At the harmonic transition-state theory on rev-vdW-DF2 level, CH3CH(CH3)OH* dissociation to CH3CH(CH2)OH* + H* on PF3/Mo(110) with 3.6 PF3 species/nm² (supercell area of 1.12 nm²) (remark: this method missed its lab check on clean surfaces' barriers; any barrier to entering the layer is left out; may be too fast, as any rise to the separated fragments isn't counted) shows a log10 of the unblocked reaction probability per gas-surface encounter at 300 °C (no blocking by the layer) of 0.0.

According to harmonic transition-state theory on r2SCAN+rVV10//rev-vdW-DF2, Ru(acac)3* -> Ru(acac)2* + acac* on Ru(0001), C2H5 precoverage 3.1 per nm² (1.59 nm² cell, acac: acetylacetonate) (remark: the same calculation in rev-vdW-DF2 missed its lab check on clean surfaces' barriers; a lower path may have been missed; any barrier to entering the layer is left out; only an estimate, as no saddle converged; may be too fast, as any rise to the separated fragments isn't counted) has a log10 of the unblocked reaction probability per gas-surface encounter at 300 °C (no blocking by the layer) of 0.0.

According to harmonic transition-state theory on optB88-vdW//rev-vdW-DF2, Rh(acac)3* -> Rh(acac)2* + acac* on Rh(111), C2H5 precoverage 3.2 per nm² (1.57 nm² cell, acac: acetylacetonate) (remark: the same calculation in rev-vdW-DF2 missed its lab check on clean surfaces' barriers; any barrier to entering the layer is left out; DFT didn't follow the whole path; may be too fast, as any rise to the separated fragments isn't counted) has a log10 of the unblocked reaction probability per gas-surface encounter at 300 °C (no blocking by the layer) of -7.0.